Computed values

formula	symmetry	case	method	density of states N(E) averaged over approximately EF ± 0.2 eV [states/eV per atom]
V₂O₅	I4/mmm	cell parameters taken from Ta₂O₅	DFT-PBEsol	0.405